Computed values

Q: What does LDA give for the O(N) defect in orthorhombic Al3NP2 [Imm2] (1-in-9 replacement) (remark: doubtful: it includes the strain energy of another functional's geometry)?
A: The ΔE_sub is -1.69 eV.

Q: What does r2SCAN give for Ru2CoNi2Al5 [P4/mmm]?
A: The electronic density of states near the Fermi level (within about 0.4 eV) is 0.428 states/eV per atom, the spin polarization near E_F is 6.62 % and the highest spin moment of any atom is 0.719 μ_B.

Task: estimate the PBEsol result for cubic FeCoNiAl [F-43m].
Answer: unit cell dimension a 5.651 angstrom

Q: What does PBEsol+DMFT give for the Pb(Nb) defect in L12 NbRu3 [Pm-3m] (1-in-8 replacement)?
A: The largest persistent d-electron local moment in the paramagnet is 0.157 μ_B and the largest instantaneous d-shell magnetic moment is 1.705 μ_B.

Task: estimate the r2SCAN+SOC result for a tetragonal NbMo(100) slab [P4/nmm] (film thickness 4.5 Å).
Answer: WF 4.38 eV

Q: What does HSE06 give for an orthorhombic ScNiSi3(100) slab [Cmmm] (film thickness 7.6 Å)?
A: The calculated bandgap energy is 0.00 eV.

Task: estimate the PBEsol result for an orthorhombic Sn2GeSi(100) slab [Ama2] (d_slab = 8.5 Å, hydrogen termination).
Answer: ionization potential (IP) 4.52 eV

Task: estimate the v2-sregTM result for an alpha-cristobalite silica(101) slab (film thickness 12.3 Å).
Answer: ionization potential (IP) 8.42 eV
In experiments on SiO2 (amorphous), the ionisation energy is 9.4 eV.

Q: What does MGGAC give for the (010) surface of CuHgInTe3 [Cm] (11.1 Å film)?
A: The E_vac − E_CBM is 3.85 eV.

Q: What does PET-OMat-S (machine-learned potential) give for Cd4HgS4Te [Imm2]?
A: The formation energy is -0.49 eV/atom.

Task: estimate the r2SCAN+D3(BJ) result for a two-dimensional (2D) nanosheet of trigonal TaFeTe2 [P3m1] (2-layer).
Answer: energy of cleavage 0.44 J/m2

Q: What does r2SCAN give for monoclinic YAu8Al4 [C2/m]?
A: The unit cell dimension a is 10.65 angstrom, the unit cell dimension b is 9.109 angstrom and the cell parameter along the c axis is 5.521 angstrom.